DFT results

compound	space group	theory	L*	CIELAB a*	CIELAB yellow-blue coordinate b*	chroma in the CIE L*a*b* colour space
Al1 Au2 Ni1	#99	DFT-r2SCAN	81	3	9	9